Simulation summary

Crystal; Space group; Case; Functional; HSE06 generalized Kohn–Sham gap underlying the G₀W₀ calculation [eV]
Ge2 O6 Sr1 V1; C2/c; start: HSE06; DFT (HSE06); 1.69
Cu1 Li1 O2; Fd-3m; start: HSE06; DFT (HSE06); 1.99